First-principles data

When BaBiAsO$_6$ (P312) is calculated with MACE-MPA-0 (machine-learned potential) (remark: without LO-TO splitting), the highest-frequency Γ mode without LO–TO splitting is 598 1/cm.
We ran HSE06+D3 on In$_2$TeS$_4$ (C2/m) and found that its a-axis length is 12.60 Å, its lattice constant b is 3.884 Å, its c is 9.554 Å, its calculated density is 4.196 g cm⁻³, its average nearest-neighbor distance ⟨d$_{NN}$⟩ is 2.469 Å and its interaxial angle β in the conventional cell is 124.7 degrees.
When Nb$_4$C$_3$ (R3m) is calculated with HSE, the computed band gap is 0.00 eV.
When Ag$_4$In (I4/m) is calculated with DFT-LDA, the density of electronic states g(E) within roughly 0.4 eV on either side of the Fermi level is 0.284 states/eV per atom.
When aluminum niobate (Cmmm) (+2% biaxial strain in the (100) plane) is calculated with TM, the computed band gap is 1.54 eV.
When ZrPt$_2$S$_5$Se (Cm) is calculated with r²SCAN (remark: doubtful: it includes the strain energy of another functional's geometry), the E$_f$ is -0.83 eV per atom.
When Rb$_2$Cu$_2$TeSe (Amm2) is calculated with r²SCAN, the E$_f$ is -0.75 eV per atom.
We ran HSE on HfCrN (P4/nmm) and found that its computed band gap is 0.00 eV.
When Nb$_2$TiMo (Fm-3m) is calculated with GGA-PBEsol, the intrinsic resistivity at 300 K is 20.9 μΩ cm.
We ran r²SCAN on PdPt$_5$Ge$_3$ (Amm2) and found that its computed band gap is 0.00 eV.
We ran r²SCAN on In$_2$Al$_3$As$_3$P$_2$ (Imm2) (at 2 GPa) and found that its atomic volume is 23.3 A^3/atom.
When Sc$_2$CoAl$_8$ (P4/mmm) is calculated with MACE-MPA-0 (machine-learned potential), the atomic volume is 16.5 A^3/atom.
When ordered Si$_{0.5}$Ge$_{0.5}$ (P3m1) is calculated with Tersoff (force field), the lowest zone-center optical phonon frequency (negative if imaginary) is 71.62 1/cm.
We ran HISS+SOC on TiZnBi (I4/mmm) and found that its atomic volume is 20.2 A^3/atom.
When ordered In$_{0.5}$Al$_{0.5}$Se (C2/c) is calculated with r²SCAN (remark: without LO-TO splitting), the highest-frequency Γ mode without LO–TO splitting is 423 1/cm.
We ran r²SCAN+SOC on Zr$_4$PdAg (Cmmm) and found that its E$_f$ is -0.30 eV per atom.
We ran r²SCAN0+SOC on MgHgZn$_2$Te$_4$ (R3m) and found that its computed band gap is 1.85 eV.
We ran r²SCAN+SOC on PdAg (Pmmn) and found that its density of electronic states g(E) within roughly 0.2 eV on either side of the Fermi level is 0.492 states/eV per atom and its mean Fermi speed is 4.676 10⁵ m/s.
We ran GGA-PBEsol on ordered MgSe$_{0.75}$Te$_{0.25}$ (Cm) (-1% uniaxial strain along [010]) and found that its atomic volume is 27.7 A^3/atom.
When In$_4$S$_2$Te$_3$Se (P1) (+1% biaxial strain in the (010) plane) is calculated with GGA-PBEsol, the lowest zone-center optical phonon frequency (negative if imaginary) is 30.63 1/cm.
We ran SCAN0 on zircon-type hafnium silicate and found that its computed E$_g$^dir is 8.658 eV.
We ran r²SCAN on Sc$_4$BiSb$_3$Te$_4$ (I4mm) and found that its density of electronic states g(E) within roughly 0.4 eV on either side of the Fermi level is 0.471 states/eV per atom.
When NbZr$_2$TiN$_4$ (Pmm2) (on the lattice of HfZr2TiN4) is calculated with GGA-PBEsol, the density of electronic states g(E) within roughly 0.2 eV on either side of the Fermi level is 0.376 states/eV per atom.
When YScInN$_3$ (Imm2) (-1% biaxial strain in the (001) plane) is calculated with RS-DDH, the computed band gap is 1.97 eV.
When ordered In$_{0.5}$Ga$_{0.5}$As (Cm) is calculated with HSE, the atomic volume is 25.6 A^3/atom.
We ran DFT-LDA on ordered Cs$_{1.5}$Rb$_{0.5}$Se (P-4m2) (at 0.5 GPa) and found that its ε$_s$ is 6.3.
We ran r²SCAN on Ir$_2$CoAl$_3$ (P-3m1) and found that its calculated density is 11.33 g cm⁻³, its average nearest-neighbor distance ⟨d$_{NN}$⟩ is 2.517 Å, its a-axis length is 4.164 Å, its c is 5.119 Å and its average distance from the Ir site to its 8 nearest neighbors is 2.558 Å.
We ran PBEsol+D3(BJ) on GaAl$_2$As$_2$Sb (Imm2) (+1.2% biaxial strain in the (010) plane) and found that its E$_{strain}$ is 3.060 meV atom⁻¹ and its average in-plane stress (σ$_{xx}$ + σ$_{yy}$)/2 (tensile > 0) is 1.637 GPa.
When In$_2$CdF$_4$ (I4/mmm) (+3.6% biaxial strain in the (001) plane, other dimensions held) is calculated with r²SCAN+rVV10, the computed E$_g$^dir is 1.497 eV.
When Mo$_2$TaVC$_4$ (R-3m) is calculated with GGA-PBEsol, the E$_f$ is -0.26 eV per atom.
We ran r²SCAN on Hg$_6$SSe$_5$ (P3m1) (remark: without LO-TO splitting) and found that its highest-frequency Γ mode without LO–TO splitting is 244 1/cm.
We ran PBEsol+D3(BJ) on methane (I-43m) (at 2 GPa) (remark: without LO-TO splitting) and found that its highest-frequency Γ mode without LO–TO splitting is 3093 1/cm.